With r²SCAN with semicore states, we obtain for an O atom (bonded to 2 In, 1 Ga and 1 Zn at 1.87 to 2.30 Å) in InGaZnO$_4$ quenched into the amorphous state at 270 K ps⁻¹ (pristine structure from quench run 4) (remark: such values missed their lab check; a learned potential made the glass; the sign means little, as η is near 1) a quadrupole coupling C_Q of ¹⁷O of -1.08 MHz.